Calculated properties

rhombohedral BAlAsBi (space group R3m) by PET-OMat-S (machine-learned potential) => ΔEf 0.19 eV per atom
cubic ZnGa2 (space group Fm-3m) by rev-vdW-DF2 => ΔEf 0.03 eV per atom